Y2TeO6(10-11) surface (R-3), 19.5-Å-thick slab
functional: HSE06@PBE
calculated min. direct gap: 4.791 eV

calcium cyanamide(11-20) surface (R-3m), 5.6-Å-thick slab
functional: DFT-PBE
calculated min. direct gap: 2.723 eV